{"formula": "hydroxyl-terminated bixbyite Y2O3(111) with 3.1 bridging OH groups per square nanometer", "case": "surface Y atom (bonded to 5 O, and to N of the adsorbate; 1.3 Å below the adsorbate-free surface's top heavy atom; one of 2 alike) beside the adsorbed product of the step O-H* + Ti(NMe2)4 → O-Ti(NMe2)3* + HNMe2, coverage 0.52 per nm²", "xc": "PBEsol ΔSCF on r2SCAN+rVV10 geometries", "remark": "its lab check passed, but had no case like this; its calibration, in a metal, may not carry over; the product may have lower forms; less sure for a transition metal in a compound", "E_B(Y 3d5/2) (adsorbate-free surface E_vac = 0, calibrated to one experimental line) [eV]": 159.96}